First-principles data

Q: What does ωB97M-V/SMD//B3LYP-D4 with no outer waters give for aqueous-phase [PdCl(OH)(H2O)2] (square planar, singlet)?
A: The palladium–chlorine Wiberg bond order (WBO) is 0.51, the palladium–hydroxo Wiberg bond order (WBO) is 0.56 and the Pd–OH2 Wiberg bond index is 0.22.